Within DFT-r2SCAN, NdS2 in Pnma, #62 (remark: 4f moments left out) is found to have a magnetization M of 0.00 μB per atom.
Within r2SCAN+U+rVV10, MgCr(CO3)2 in C2, #5 is found to have a largest atomic magnetic moment of 3.15 Bohr magnetons, a μ_0M_s of 0.00 T and an energy of the lowest non-ferromagnetic order relative to the ferromagnetic state of -1 meV per magnetic atom.
LiNi5CoO8 in Immm, #71 was studied in a test of r2SCAN+U's magnetic order (no splitting calculated) (remark: not an altermagnet), where its mean AM spin splitting at the HSE06 level equals 0.000 eV.
Within DFT-r2SCAN, La2In3N5 in Pmn21, #31 is found to have a density ρ of 6.78 g/cm3, an E_compound − E_competing phases of 12 meV/atom and an E_coh per atom of 4.56 eV/atom.
The (11-20) surface of Ni3MnFeGaO8 in R3m was studied in r2SCAN+U, where its γ_surf equals 1.72 J m⁻².
Within DFT-r2SCAN, KMn2Cu2AsSe2 in P4mm, #99 is found to have a largest atomic magnetic moment of 3.93 Bohr magnetons, a μ_0M_s of 0.00 T and an energy of the lowest non-ferromagnetic order relative to the ferromagnetic state of -406 meV per magnetic atom.
Within r2SCAN+U+rVV10, CrReF7 in C2221, #20 is found to have a ΔHf of -2.55 eV/atom.
Within r2SCAN+rVV10, BiSb2S5 in P-1, #2 is found to have a density ρ of 5.15 g/cm3, an E_compound − E_competing phases of 25 meV/atom, an E_coh per atom of 3.26 eV/atom and a Fermi-level density of states of 0.02 per eV per atom.